DFT results

Calculations on FeCo$_2$B$_4$ (Immm) with PET-OMat-S (machine-learned potential) yield a lowest optical phonon at the zone centre (negative if imaginary) of 115.6 cm⁻¹.

Calculations on Mn$_4$Pt$_4$Ni (I4/mmm) with r2SCAN meta-GGA (remark: not the ground state) yield a density of states within about 0.2 eV of the Fermi level of 0.762 states/eV per atom, a spin polarisation near the Fermi level of -2.44 % and a largest spin moment on one atom of 3.749 μB.

Calculations on W$_2$Si$_3$Ge (Amm2) with AM05 (remark: doubtful: it includes the strain energy of another functional's geometry) yield a formation energy of -0.08 eV per atom.

With BEEF-vdW, we obtain for Cu$_4$BeZnGe$_2$Se$_6$Te$_2$ (Pm) ((001) in-plane biaxial strain of +1.6%, no out-of-plane cell relaxation) a calculated band gap of 0.00 eV.

Calculations on NbIr2Co (P4/mmm) with DFT-LDA (remark: doubtful: it includes the strain energy of another functional's geometry) yield an energy relative to the Cmcm structure of 15.14 meV/atom.

With HSE06 hybrid DFT, we obtain for CaWO$_4$ (I4$_1$/a) an onset of strong absorption (10 per μm) of 6.005 eV, a reflectance at 589 nm of 11.26 %, a refractive index at 589 nm of 2.010, an extinction coefficient at 589 nm of 0.000, a refractive index at 193 nm of 2.966 and an extinction coefficient at 193 nm of 1.000. Experiment gives it a refractive index of 1.9 (scheelite, at 589 nm).

With r2SCAN meta-GGA, we obtain for Na$_3$GaTe$_4$ (I$\bar{4}$2m) a density of 3.592 g/cm³, a mean distance to the nearest neighbour of 2.781 Å, a lattice constant a of 6.186 Å, a lattice constant c of 15.69 Å and a mean distance from the Na site to its 4 nearest neighbours of 3.060 Å.

Calculations on Sc$_3$PtAu$_2$ (P4/mmm) with HSE06 hybrid DFT yield a formation energy of -1.03 eV per atom.

Calculations on Ti2RuNi2Si5 (I4mm) (I4mm order with 56% unlike pairs) with HSE06 hybrid DFT (remark: doubtful: it includes the strain energy of another functional's geometry) yield a formation energy of -0.47 eV per atom.

Calculations on Ge$_4$SeTe$_3$ (Cm) with DFT (PBEsol) yield a transverse speed of sound in a polycrystal of 2.313 km/s and an elastic Debye temperature of 260.2 K.

Calculations on FeCo2InN (P4/mmm) with DFT (PBEsol) yield a calculated band gap of 0.00 eV.

Calculations on Zr$_2$Ta$_2$C$_3$ (C2/m) (shear strain of +3% between the [001] and [010] directions) with r2SCAN meta-GGA yield a mean distance to the nearest neighbour of 2.196 Å, a shortest distance from Ta to its first shell of neighbours of 2.154 Å and a longest distance from Ta to its first shell of neighbours of 2.204 Å.

Calculations on W$_2$VSe$_4$Te$_2$ (P3m1) with DFT-LDA (remark: doubtful: it includes the strain energy of another functional's geometry) yield a formation energy of -0.46 eV per atom.

With RPA@r²SCAN, we obtain for AsRhF$_6$ (R$\bar{3}$) a formation energy of -1.71 eV per atom.

With DFT (PBEsol), we obtain for 2H-BaNiO₃ (P6₃/mmc) ((0001) in-plane biaxial strain of +2%) (remark: doubtful) a hole mass (harmonic mean over directions) of 2.282 m_e.

Calculations on Zr$_5$BSn$_3$ (P6$_3$/mcm) (ε = +1% along [1$\bar{1}$00], all other strain components zero) with r2SCAN meta-GGA yield a calculated band gap of 0.00 eV.